Relaxed structures from a DFT study of Co on Si's site in Si2N2O (Cmc21)

They can include metastable forms and reference structures, such as a clean host or a free molecule. Learned potentials proposed many of the starting structures, and made any amorphous part.

A periodic cell (CoN64O32Si63, charge -2, net moment 3 μB), relaxed in HSE06:
160
Lattice="4.4423 8.2515 -9.7118 -4.4423 -8.2515 -9.7118 -13.327 -2.7505 0" pbc="T T T"
N -1.898 -0.835 -18.634
Si -11.771 -3.556 -17.005
Si -10.38 -0.836 -16.992
Si -7.28 -0.816 -16.981
Si -1.58 -0.834 -17.021
O -13.321 -3.852 -16.674
O -8.827 -1.161 -16.647
N -11.332 -2.065 -16.244
N -6.342 -2.055 -16.241
N -2.47 -2.105 -16.212
N -6.947 0.703 -16.241
N -1.991 0.673 -16.242
Si -10.469 -4.665 -14.582
Si -7.331 -4.662 -14.582
Si -11.762 -1.925 -14.589
Si -5.995 -1.926 -14.561
Si -2.854 -1.939 -14.563
Si -10.461 0.811 -14.573
Si -7.314 0.831 -14.567
Si -1.587 0.824 -14.594
O -8.903 -4.314 -14.353
O -0.007 1.147 -14.356
O -4.427 -1.62 -14.3
O -8.889 1.129 -14.318
N -10.837 -6.174 -13.821
N -11.399 -3.432 -13.819
N -6.396 -3.427 -13.816
N -2.477 -3.441 -13.795
N -10.837 -0.695 -13.815
N -6.918 -0.673 -13.814
N -1.954 -0.678 -13.806
N -6.407 2.081 -13.806
N -2.487 2.071 -13.797
Si -7.286 -6.338 -12.156
Si -10.445 -6.321 -12.149
Si -11.771 -3.583 -12.149
Si -6.022 -3.59 -12.135
Si -2.862 -3.594 -12.127
Si -10.457 -0.841 -12.146
Si -7.304 -0.829 -12.143
Si -1.589 -0.825 -12.14
Si -6.024 1.932 -12.136
Si -2.875 1.923 -12.137
Si -1.57 4.672 -12.133
Si 1.574 4.671 -12.143
O -8.884 -6.602 -11.919
O -13.343 -3.88 -11.898
O -4.439 -3.896 -11.912
O -8.879 -1.154 -11.92
O -4.45 1.604 -11.903
O -0.002 4.334 -11.91
N -15.243 -7.574 -11.376
N -11.341 -7.579 -11.382
N -10.881 -4.835 -11.385
N -6.957 -4.804 -11.394
N -11.377 -2.083 -11.385
N -6.373 -2.061 -11.388
N -2.49 -2.079 -11.379
N -10.838 0.659 -11.392
N -6.944 0.683 -11.385
N -1.969 0.675 -11.374
N -6.383 3.436 -11.38
N -2.495 3.428 -11.376
N 1.953 6.163 -11.402
Si -16.119 -10.105 -9.669
Si -14.809 -7.42 -9.712
Si -11.697 -7.396 -9.708
Co -5.915 -7.337 -9.709
Si -7.381 -4.654 -9.71
Si -10.458 -4.642 -9.725
Si -11.767 -1.936 -9.714
Si -6.01 -1.928 -9.71
Si -2.859 -1.945 -9.707
Si -10.477 0.803 -9.715
Si -7.323 0.829 -9.713
Si -1.582 0.823 -9.707
Si -6.021 3.589 -9.708
Si -2.869 3.58 -9.705
Si -1.558 6.334 -9.71
Si 1.607 6.315 -9.707
O -8.937 -4.138 -9.585
O -13.254 -6.982 -9.507
O -4.431 -1.622 -9.466
O -8.899 1.124 -9.474
O -0.01 1.161 -9.489
O -4.441 3.885 -9.468
O 0.007 6.622 -9.494
O -4.188 -6.793 -9.261
N -14.997 -8.957 -8.975
N -2.464 -3.456 -8.965
N -11.441 -3.449 -8.955
N -6.412 -3.412 -8.956
N -10.822 -0.716 -8.959
N -6.923 -0.671 -8.957
N -1.946 -0.688 -8.955
N -6.406 2.075 -8.96
N -2.495 2.07 -8.952
N 1.887 4.746 -8.972
N -6.917 4.833 -8.953
N -1.952 4.828 -8.952
N -11.37 -8.918 -8.948
N -10.748 -6.167 -8.948
N -7.188 -6.086 -8.907
Si -10.436 -6.309 -7.257
Si -7.358 -6.311 -7.285
Si -11.78 -3.577 -7.277
Si -6.024 -3.599 -7.294
Si -2.871 -3.607 -7.303
Si -10.454 -0.841 -7.285
Si -7.303 -0.836 -7.288
Si -1.592 -0.83 -7.275
Si -6.028 1.932 -7.289
Si -2.877 1.931 -7.279
Si -1.561 4.679 -7.284
Si 1.574 4.665 -7.288
O -4.443 -3.907 -7.064
O -4.453 1.614 -7.057
O -13.348 -3.895 -7.021
O -8.878 -1.155 -7.048
O 0 4.334 -7.026
O -8.911 -6.629 -6.858
N -2.512 -2.092 -6.555
N -15.256 -7.582 -6.538
N -10.85 -4.803 -6.517
N -6.929 -4.812 -6.489
N -11.385 -2.073 -6.526
N -6.383 -2.075 -6.529
N -10.832 0.663 -6.528
N -6.935 0.677 -6.533
N -1.965 0.681 -6.532
N -6.407 3.433 -6.537
N -2.512 3.452 -6.546
Si -11.772 -1.92 -4.852
Si -6.008 -1.93 -4.859
Si -2.863 -1.949 -4.878
Si -10.456 0.819 -4.856
Si -7.304 0.826 -4.86
Si -10.464 -4.66 -4.845
Si -7.314 -4.673 -4.841
Si -1.595 0.819 -4.843
O -8.891 -4.356 -4.591
O -4.436 -1.624 -4.624
O -8.88 1.128 -4.621
O -0.014 1.162 -4.642
N -1.908 -0.737 -4.168
N -2.542 2.082 -4.152
N -2.509 -3.46 -4.115
N -11.38 -3.417 -4.09
N -6.403 -3.422 -4.084
N -10.839 -0.683 -4.096
N -6.915 -0.675 -4.101
Si -1.57 -0.82 -2.455
Si -11.767 -3.569 -2.411
Si -10.451 -0.837 -2.424
Si -7.294 -0.824 -2.428
O -13.319 -3.956 -2.222
O -8.868 -1.136 -2.213
N -1.899 0.689 -1.885
N -11.351 -2.076 -1.657
N -6.394 -2.075 -1.666

A periodic cell (CoN64O32Si63, charge -1, net moment 4 μB), relaxed in HSE06:
160
Lattice="4.4423 8.2515 -9.7118 -4.4423 -8.2515 -9.7118 -13.327 -2.7505 0" pbc="T T T"
N -1.955 -0.685 -18.667
Si -11.752 -3.572 -16.995
Si -10.465 -0.825 -17.003
Si -7.325 -0.832 -17.007
Si -1.573 -0.828 -16.997
O -13.327 -3.893 -16.758
O -8.897 -1.162 -16.775
N -6.961 0.674 -16.271
N -11.381 -2.065 -16.237
N -6.405 -2.073 -16.242
N -2.497 -2.068 -16.24
N -1.954 0.677 -16.242
Si -10.453 -4.674 -14.57
Si -7.306 -4.676 -14.57
Si -11.754 -1.923 -14.569
Si -6.031 -1.915 -14.565
Si -2.879 -1.912 -14.568
Si -10.454 0.829 -14.571
Si -7.302 0.834 -14.58
Si -1.573 0.827 -14.572
O -8.879 -4.365 -14.333
O -4.452 -1.604 -14.343
O -8.887 1.133 -14.339
O 0.001 1.123 -14.337
N -6.356 2.069 -13.947
N -10.835 -6.177 -13.807
N -11.357 -3.423 -13.809
N -6.39 -3.433 -13.812
N -2.495 -3.419 -13.813
N -10.865 -0.665 -13.811
N -6.96 -0.687 -13.812
N -1.95 -0.677 -13.809
N -2.458 2.082 -13.809
Si -10.452 -6.329 -12.138
Si -7.309 -6.331 -12.139
Si -11.749 -3.592 -12.143
Si -6.02 -3.574 -12.137
Si -2.872 -3.559 -12.141
Si -10.481 -0.847 -12.145
Si -7.376 -0.848 -12.135
Si -1.532 -0.837 -12.144
Co -5.95 1.858 -12.124
Si -2.787 1.882 -12.123
Si -1.561 4.667 -12.136
Si 1.59 4.669 -12.137
O -8.939 -1.288 -11.96
O -8.881 -6.658 -11.907
O -13.303 -4.005 -11.943
O -4.443 -3.884 -11.901
O 0.016 4.358 -11.895
O -4.253 1.367 -11.819
N -11.379 -7.571 -11.385
N -15.269 -7.546 -11.389
N -10.806 -4.817 -11.384
N -6.93 -4.828 -11.381
N -11.44 -2.067 -11.387
N -6.417 -2.082 -11.379
N -2.497 -2.05 -11.386
N -10.808 0.674 -11.379
N -1.76 0.692 -11.392
N -2.469 3.421 -11.381
N -6.393 3.522 -11.356
N 1.957 6.179 -11.383
N -7.117 0.608 -11.335
Si -16.2 -10.17 -9.716
Si -14.902 -7.412 -9.715
Si -11.755 -7.425 -9.712
Si -6.018 -7.428 -9.709
Si -10.446 -4.678 -9.709
Si -7.305 -4.674 -9.709
Si -11.753 -1.925 -9.703
Si -6.031 -1.914 -9.712
Si -2.88 -1.91 -9.716
Si -10.457 0.828 -9.697
Si -7.354 0.815 -9.692
Si -1.53 0.826 -9.702
Si -6.02 3.584 -9.72
Si -2.873 3.563 -9.717
Si -1.58 6.321 -9.716
Si 1.564 6.327 -9.715
O -13.327 -7.101 -9.473
O -4.449 -7.112 -9.46
O -8.876 -4.355 -9.467
O -4.452 -1.603 -9.476
O -0.008 6.655 -9.485
O -8.913 1.162 -9.357
O 0.023 1.15 -9.37
O -4.437 3.873 -9.442
N -15.289 -8.915 -8.96
N -11.391 -8.941 -8.969
N -10.827 -6.186 -8.962
N -6.937 -6.184 -8.954
N -11.374 -3.434 -8.969
N -6.387 -3.432 -8.952
N -2.496 -3.418 -8.959
N -10.818 -0.688 -8.958
N -1.947 -0.678 -8.957
N -6.413 2.072 -8.955
N -2.477 2.061 -8.96
N -1.949 4.815 -8.959
N 1.918 4.815 -8.961
N -6.945 -0.689 -8.923
N -6.919 4.843 -8.939
Si -10.465 -6.325 -7.279
Si -7.319 -6.329 -7.282
Si -11.749 -3.569 -7.296
Si -6.016 -3.579 -7.281
Si -2.869 -3.574 -7.287
Si -10.454 -0.821 -7.282
Si -7.313 -0.83 -7.263
Si -1.569 -0.827 -7.286
Si -6.021 1.925 -7.295
Si -2.871 1.92 -7.294
Si -1.58 4.675 -7.285
Si 1.562 4.678 -7.284
O -8.889 -6.654 -7.051
O -13.323 -3.893 -7.054
O -4.445 1.608 -7.055
O -4.44 -3.89 -7.043
O -8.887 -1.139 -7.011
O -0.008 4.361 -7.035
N -10.806 -4.79 -6.568
N -15.278 -7.569 -6.532
N -6.929 -4.827 -6.526
N -11.386 -2.058 -6.537
N -6.395 -2.078 -6.514
N -2.49 -2.069 -6.527
N -10.838 0.689 -6.531
N -6.927 0.68 -6.516
N -1.954 0.677 -6.528
N -6.395 3.431 -6.525
N -2.492 3.424 -6.53
Si -10.446 -4.671 -4.876
Si -11.752 -1.922 -4.861
Si -2.869 -1.921 -4.855
Si -10.46 0.838 -4.86
Si -7.312 0.831 -4.852
Si -1.571 0.828 -4.859
Si -7.308 -4.673 -4.849
Si -6.013 -1.925 -4.847
O -8.871 -4.32 -4.637
O -4.441 -1.599 -4.617
O -8.886 1.152 -4.619
O -0.001 1.152 -4.627
N -11.37 -3.419 -4.111
N -6.376 -3.432 -4.095
N -2.487 -3.425 -4.099
N -10.839 -0.666 -4.106
N -6.937 -0.679 -4.096
N -1.955 -0.674 -4.101
N -2.489 2.07 -4.098
Si -11.747 -3.562 -2.431
Si -10.469 -0.809 -2.431
Si -7.319 -0.829 -2.426
Si -1.57 -0.825 -2.431
O -13.33 -3.876 -2.211
O -8.894 -1.134 -2.19
N -6.396 -2.075 -1.676
N -11.414 -2.026 -1.683
N -1.954 0.676 -1.668

A periodic cell (CoN64O32Si63, net moment 5 μB), relaxed in HSE06:
160
Lattice="4.4423 8.2515 -9.7118 -4.4423 -8.2515 -9.7118 -13.327 -2.7505 0" pbc="T T T"
N -1.951 -0.681 -18.67
Si -11.759 -3.575 -16.999
Si -10.45 -0.825 -16.998
Si -7.309 -0.835 -16.994
Si -1.577 -0.826 -16.998
O -13.331 -3.891 -16.757
O -8.881 -1.154 -16.755
N -11.382 -2.063 -16.251
N -6.385 -2.076 -16.241
N -2.495 -2.071 -16.242
N -6.929 0.667 -16.226
N -1.956 0.68 -16.243
Si -10.462 -4.678 -14.576
Si -7.318 -4.672 -14.566
Si -11.76 -1.912 -14.583
Si -6.012 -1.926 -14.569
Si -2.869 -1.923 -14.571
Si -10.45 0.829 -14.567
Si -7.31 0.821 -14.558
Si -1.578 0.831 -14.574
O -8.892 -4.351 -14.328
O -4.441 -1.609 -14.329
O -8.88 1.142 -14.315
O -0.005 1.156 -14.336
N -10.816 -6.206 -13.845
N -11.392 -3.425 -13.837
N -6.393 -3.431 -13.812
N -2.484 -3.425 -13.812
N -10.834 -0.679 -13.815
N -6.931 -0.685 -13.806
N -1.952 -0.676 -13.816
N -6.393 2.072 -13.81
N -2.501 2.071 -13.817
Si -10.446 -6.361 -12.175
Si -11.777 -3.555 -12.171
Si -7.302 -6.324 -12.134
Si -6.005 -3.577 -12.143
Si -2.861 -3.576 -12.142
Si -10.451 -0.828 -12.143
Si -7.307 -0.836 -12.135
Si -1.584 -0.823 -12.144
Si -6.022 1.923 -12.139
Si -2.88 1.924 -12.146
Si -1.57 4.664 -12.145
Si 1.574 4.671 -12.142
O -8.877 -6.643 -11.902
O -13.336 -3.88 -11.904
O -4.432 -3.893 -11.911
O -8.881 -1.154 -11.904
O -4.45 1.609 -11.902
O 0.003 4.347 -11.906
N -10.858 -4.837 -11.484
N -15.276 -7.572 -11.381
N -11.372 -7.585 -11.393
N -6.91 -4.824 -11.381
N -11.379 -2.069 -11.386
N -6.374 -2.071 -11.382
N -2.48 -2.075 -11.381
N -10.827 0.679 -11.385
N -6.937 0.676 -11.384
N -1.973 0.675 -11.386
N -6.398 3.428 -11.382
N -2.495 3.425 -11.385
N 1.947 6.179 -11.385
Si -16.192 -10.176 -9.711
Si -11.768 -7.459 -9.723
Si -14.906 -7.421 -9.711
Si -6.007 -7.429 -9.713
Si -7.241 -4.654 -9.699
Co -10.453 -4.637 -9.727
Si -11.791 -1.88 -9.718
Si -5.973 -1.915 -9.714
Si -2.849 -1.911 -9.71
Si -10.451 0.832 -9.712
Si -7.307 0.819 -9.712
Si -1.588 0.841 -9.718
Si -6.017 3.576 -9.712
Si -2.878 3.574 -9.714
Si -1.572 6.311 -9.716
Si 1.571 6.328 -9.714
O -13.33 -7.109 -9.482
O -4.436 -7.112 -9.474
O -4.41 -1.541 -9.485
O -8.878 1.142 -9.469
O -0.029 1.237 -9.523
O -4.447 3.908 -9.479
O -0.003 6.642 -9.475
O -8.756 -4.236 -9.379
N -11.394 -8.961 -8.962
N -15.274 -8.929 -8.956
N -6.911 -6.18 -8.956
N -6.265 -3.437 -8.963
N -2.496 -3.425 -8.951
N -10.839 -0.669 -8.953
N -6.928 -0.692 -8.963
N -1.911 -0.676 -8.954
N -6.386 2.066 -8.959
N -2.525 2.065 -8.955
N -6.936 4.819 -8.957
N -1.943 4.806 -8.958
N 1.952 4.823 -8.957
N -10.852 -6.245 -8.929
N -11.491 -3.363 -8.911
Si -10.459 -6.331 -7.264
Si -7.308 -6.32 -7.293
Si -5.98 -3.581 -7.278
Si -2.859 -3.575 -7.275
Si -10.458 -0.83 -7.282
Si -7.313 -0.841 -7.295
Si -1.577 -0.819 -7.272
Si -6.022 1.919 -7.286
Si -2.884 1.925 -7.28
Si -1.57 4.666 -7.284
Si 1.575 4.671 -7.285
Si -11.786 -3.563 -7.245
O -8.886 -1.157 -7.054
O -8.883 -6.633 -7.049
O -13.346 -3.898 -6.97
O -4.419 -3.91 -6.991
O -4.453 1.603 -7.029
O 0.003 4.347 -7.045
N -15.253 -7.566 -6.53
N -10.85 -4.819 -6.523
N -6.923 -4.817 -6.534
N -11.379 -2.059 -6.504
N -6.381 -2.074 -6.532
N -2.504 -2.062 -6.528
N -10.828 0.681 -6.527
N -6.947 0.67 -6.544
N -1.956 0.689 -6.524
N -6.398 3.429 -6.535
N -2.5 3.432 -6.527
Si -10.461 -4.671 -4.853
Si -7.314 -4.673 -4.866
Si -6.013 -1.93 -4.86
Si -2.873 -1.922 -4.854
Si -10.454 0.83 -4.856
Si -7.315 0.813 -4.874
Si -1.576 0.832 -4.852
Si -11.757 -1.915 -4.839
O -8.887 -4.353 -4.629
O -4.444 -1.607 -4.608
O -8.881 1.144 -4.616
O -0.004 1.15 -4.603
N -11.378 -3.427 -4.093
N -6.391 -3.436 -4.103
N -2.489 -3.429 -4.101
N -10.834 -0.672 -4.09
N -6.942 -0.69 -4.108
N -1.953 -0.677 -4.099
N -2.497 2.075 -4.097
Si -11.757 -3.579 -2.424
Si -10.456 -0.827 -2.423
Si -7.313 -0.841 -2.437
Si -1.574 -0.829 -2.429
O -13.329 -3.898 -2.188
O -8.884 -1.149 -2.186
N -11.375 -2.072 -1.67
N -6.39 -2.081 -1.677
N -1.947 0.677 -1.671

A periodic cell (CoN64O32Si63, charge +1, net moment 6 μB), relaxed in HSE06:
160
Lattice="4.4423 8.2515 -9.7118 -4.4423 -8.2515 -9.7118 -13.327 -2.7505 0" pbc="T T T"
N -1.939 -0.694 -18.67
Si -11.757 -3.577 -17.003
Si -10.448 -0.824 -17.002
Si -7.306 -0.838 -16.99
Si -1.573 -0.833 -16.995
O -13.328 -3.891 -16.75
O -8.876 -1.15 -16.765
N -11.379 -2.062 -16.257
N -6.38 -2.073 -16.241
N -2.498 -2.074 -16.242
N -6.935 0.672 -16.221
N -1.963 0.672 -16.238
Si -10.462 -4.676 -14.585
Si -7.323 -4.671 -14.564
Si -11.764 -1.908 -14.593
Si -6.012 -1.926 -14.565
Si -2.872 -1.922 -14.571
Si -10.453 0.831 -14.57
Si -1.578 0.829 -14.571
Si -7.317 0.82 -14.547
O -8.895 -4.348 -14.32
O -4.442 -1.605 -14.325
O -8.884 1.149 -14.313
O -0.006 1.16 -14.338
N -10.816 -6.207 -13.855
N -11.399 -3.423 -13.848
N -6.395 -3.431 -13.811
N -2.49 -3.426 -13.812
N -10.833 -0.679 -13.821
N -6.937 -0.687 -13.806
N -1.95 -0.679 -13.816
N -6.39 2.071 -13.811
N -2.504 2.07 -13.818
Si -10.451 -6.36 -12.192
Si -11.793 -3.548 -12.192
Si -10.448 -0.826 -12.154
Si -7.304 -6.326 -12.13
Si -6.005 -3.577 -12.144
Si -2.866 -3.578 -12.143
Si -7.311 -0.839 -12.135
Si -1.593 -0.825 -12.144
Si -6.024 1.919 -12.135
Si -2.886 1.926 -12.148
Si -1.567 4.661 -12.145
Si 1.573 4.669 -12.144
O -8.886 -6.625 -11.884
O -13.343 -3.879 -11.892
O -4.436 -3.901 -11.906
O -8.885 -1.169 -11.9
O -4.454 1.606 -11.901
O 0.003 4.34 -11.899
N -10.872 -4.832 -11.502
N -15.273 -7.569 -11.38
N -11.372 -7.581 -11.394
N -6.916 -4.821 -11.373
N -11.391 -2.065 -11.395
N -6.378 -2.074 -11.382
N -2.487 -2.077 -11.382
N -10.828 0.673 -11.385
N -6.945 0.673 -11.386
N -1.981 0.676 -11.389
N -6.399 3.424 -11.383
N -2.497 3.427 -11.386
N 1.949 6.174 -11.386
Co -10.354 -4.606 -9.791
Si -16.18 -10.181 -9.714
Si -11.804 -7.483 -9.743
Si -14.922 -7.419 -9.71
Si -5.987 -7.45 -9.718
Si -7.18 -4.675 -9.685
Si -5.975 -1.909 -9.717
Si -2.862 -1.915 -9.714
Si -11.825 -1.834 -9.75
Si -10.445 0.834 -9.717
Si -7.305 0.817 -9.712
Si -1.624 0.837 -9.721
Si -6.015 3.573 -9.713
Si -2.883 3.581 -9.716
Si -1.56 6.309 -9.719
Si 1.577 6.321 -9.714
O -13.338 -7.09 -9.469
O -4.422 -7.118 -9.485
O -4.417 -1.535 -9.487
O -8.878 1.131 -9.461
O -0.053 1.205 -9.508
O -4.449 3.915 -9.481
O 0.004 6.644 -9.47
O -8.716 -4.342 -9.265
N -15.266 -8.93 -8.96
N -11.373 -8.945 -8.96
N -6.868 -6.193 -8.951
N -6.259 -3.431 -8.958
N -2.508 -3.424 -8.951
N -10.848 -0.682 -8.952
N -6.934 -0.696 -8.965
N -1.932 -0.676 -8.957
N -6.382 2.061 -8.962
N -2.533 2.071 -8.953
N -6.934 4.815 -8.959
N -1.946 4.812 -8.957
N 1.949 4.811 -8.957
N -10.902 -6.217 -8.924
N -11.467 -3.343 -8.907
Si -7.292 -6.326 -7.295
Si -5.978 -3.578 -7.268
Si -2.859 -3.575 -7.273
Si -10.458 -0.82 -7.272
Si -7.314 -0.841 -7.297
Si -1.587 -0.816 -7.282
Si -6.019 1.916 -7.288
Si -2.886 1.926 -7.276
Si -1.571 4.666 -7.283
Si 1.57 4.672 -7.284
Si -10.456 -6.336 -7.231
Si -11.772 -3.552 -7.199
O -8.883 -6.648 -7.12
O -13.333 -3.907 -7.057
O -8.89 -1.164 -7.066
O -4.418 -3.904 -6.981
O -4.451 1.594 -7.023
O 0 4.342 -7.047
N -15.25 -7.565 -6.534
N -10.836 -4.815 -6.519
N -6.926 -4.821 -6.535
N -11.375 -2.053 -6.492
N -6.387 -2.074 -6.53
N -2.49 -2.063 -6.525
N -10.829 0.683 -6.525
N -6.952 0.67 -6.549
N -1.944 0.69 -6.526
N -6.393 3.428 -6.54
N -2.504 3.433 -6.524
Si -7.307 -4.672 -4.863
Si -6.009 -1.928 -4.86
Si -2.87 -1.92 -4.854
Si -10.453 0.835 -4.852
Si -7.318 0.813 -4.881
Si -10.453 -4.668 -4.833
Si -11.756 -1.906 -4.82
Si -1.576 0.834 -4.849
O -8.881 -4.349 -4.627
O -4.441 -1.6 -4.614
O -8.881 1.148 -4.616
O -0.004 1.155 -4.602
N -11.382 -3.427 -4.093
N -6.385 -3.434 -4.103
N -2.493 -3.43 -4.103
N -10.826 -0.669 -4.086
N -6.94 -0.688 -4.11
N -1.947 -0.678 -4.101
N -2.503 2.073 -4.093
Si -11.758 -3.58 -2.419
Si -10.45 -0.825 -2.418
Si -7.308 -0.847 -2.443
Si -1.574 -0.833 -2.431
O -13.329 -3.894 -2.184
O -8.877 -1.141 -2.174
N -11.365 -2.074 -1.672
N -6.382 -2.078 -1.678
N -1.952 0.672 -1.671

A periodic cell (CoN64O32Si63, net moment 5 μB), relaxed in HSE06:
160
Lattice="4.4423 8.2515 -9.7118 -4.4423 -8.2515 -9.7118 -13.327 -2.7505 0" pbc="T T T"
N -1.95 -0.682 -18.67
Si -11.758 -3.576 -16.999
Si -10.45 -0.825 -16.999
Si -7.309 -0.836 -16.994
Si -1.576 -0.826 -16.998
O -13.33 -3.891 -16.758
O -8.881 -1.154 -16.755
N -11.382 -2.063 -16.251
N -6.385 -2.077 -16.241
N -2.495 -2.072 -16.243
N -6.929 0.667 -16.226
N -1.956 0.68 -16.243
Si -10.462 -4.678 -14.577
Si -7.318 -4.672 -14.566
Si -11.76 -1.913 -14.583
Si -6.012 -1.926 -14.569
Si -2.868 -1.923 -14.572
Si -10.45 0.828 -14.567
Si -7.31 0.821 -14.559
Si -1.577 0.831 -14.574
O -8.892 -4.351 -14.328
O -4.44 -1.609 -14.329
O -8.88 1.142 -14.315
O -0.005 1.155 -14.336
N -10.816 -6.206 -13.846
N -11.392 -3.425 -13.837
N -6.393 -3.431 -13.812
N -2.484 -3.426 -13.812
N -10.834 -0.68 -13.815
N -6.93 -0.685 -13.807
N -1.952 -0.676 -13.816
N -6.393 2.072 -13.811
N -2.501 2.071 -13.817
Si -10.446 -6.361 -12.175
Si -11.776 -3.555 -12.171
Si -7.302 -6.324 -12.135
Si -6.004 -3.578 -12.144
Si -2.861 -3.577 -12.142
Si -10.451 -0.829 -12.143
Si -7.306 -0.836 -12.136
Si -1.584 -0.823 -12.145
Si -6.021 1.922 -12.139
Si -2.88 1.923 -12.147
Si -1.57 4.663 -12.145
Si 1.575 4.671 -12.142
O -8.877 -6.643 -11.903
O -13.336 -3.881 -11.904
O -4.432 -3.894 -11.912
O -8.881 -1.155 -11.905
O -4.45 1.609 -11.903
O 0.003 4.346 -11.906
N -10.858 -4.838 -11.484
N -15.275 -7.572 -11.381
N -11.371 -7.585 -11.393
N -6.909 -4.824 -11.381
N -11.379 -2.07 -11.386
N -6.374 -2.072 -11.382
N -2.48 -2.075 -11.381
N -10.827 0.679 -11.385
N -6.937 0.675 -11.384
N -1.973 0.675 -11.386
N -6.398 3.427 -11.382
N -2.494 3.425 -11.385
N 1.947 6.178 -11.386
Si -16.192 -10.176 -9.711
Si -11.768 -7.46 -9.723
Si -14.906 -7.422 -9.711
Si -6.007 -7.429 -9.713
Si -7.241 -4.654 -9.699
Co -10.453 -4.637 -9.727
Si -11.79 -1.88 -9.718
Si -5.973 -1.915 -9.715
Si -2.848 -1.912 -9.71
Si -10.45 0.832 -9.712
Si -7.307 0.819 -9.712
Si -1.587 0.841 -9.718
Si -6.016 3.576 -9.713
Si -2.878 3.574 -9.714
Si -1.572 6.311 -9.717
Si 1.571 6.327 -9.714
O -13.33 -7.109 -9.482
O -4.436 -7.112 -9.475
O -4.41 -1.542 -9.486
O -8.878 1.141 -9.469
O -0.029 1.237 -9.523
O -4.446 3.908 -9.48
O -0.003 6.642 -9.475
O -8.755 -4.236 -9.379
N -11.393 -8.961 -8.963
N -15.274 -8.929 -8.956
N -6.911 -6.181 -8.957
N -6.265 -3.437 -8.963
N -2.496 -3.425 -8.951
N -10.838 -0.669 -8.953
N -6.928 -0.692 -8.963
N -1.91 -0.676 -8.954
N -6.386 2.065 -8.959
N -2.525 2.064 -8.955
N -6.936 4.819 -8.957
N -1.943 4.806 -8.958
N 1.953 4.823 -8.957
N -10.852 -6.245 -8.929
N -11.491 -3.363 -8.912
Si -10.459 -6.331 -7.264
Si -7.308 -6.32 -7.293
Si -5.979 -3.581 -7.279
Si -2.859 -3.575 -7.275
Si -10.458 -0.83 -7.282
Si -7.312 -0.842 -7.295
Si -1.577 -0.819 -7.272
Si -6.022 1.919 -7.286
Si -2.884 1.925 -7.28
Si -1.569 4.666 -7.285
Si 1.575 4.671 -7.285
Si -11.785 -3.564 -7.246
O -8.885 -1.158 -7.054
O -8.882 -6.634 -7.049
O -13.346 -3.898 -6.97
O -4.418 -3.91 -6.991
O -4.452 1.603 -7.029
O 0.003 4.347 -7.046
N -15.252 -7.566 -6.53
N -10.849 -4.82 -6.524
N -6.923 -4.818 -6.534
N -11.379 -2.06 -6.504
N -6.381 -2.074 -6.533
N -2.504 -2.062 -6.528
N -10.827 0.681 -6.527
N -6.947 0.67 -6.544
N -1.955 0.689 -6.524
N -6.398 3.429 -6.535
N -2.5 3.431 -6.527
Si -10.461 -4.671 -4.854
Si -7.313 -4.673 -4.866
Si -6.013 -1.93 -4.86
Si -2.872 -1.922 -4.854
Si -10.454 0.829 -4.856
Si -7.315 0.813 -4.874
Si -1.575 0.832 -4.852
Si -11.757 -1.915 -4.839
O -8.886 -4.354 -4.629
O -4.444 -1.607 -4.608
O -8.881 1.143 -4.617
O -0.004 1.15 -4.604
N -11.377 -3.427 -4.093
N -6.391 -3.436 -4.103
N -2.489 -3.43 -4.102
N -10.834 -0.672 -4.091
N -6.941 -0.691 -4.109
N -1.953 -0.678 -4.1
N -2.497 2.074 -4.097
Si -11.757 -3.579 -2.424
Si -10.456 -0.827 -2.423
Si -7.313 -0.842 -2.438
Si -1.574 -0.829 -2.43
O -13.329 -3.898 -2.188
O -8.884 -1.15 -2.186
N -11.375 -2.072 -1.67
N -6.39 -2.081 -1.677
N -1.946 0.677 -1.672
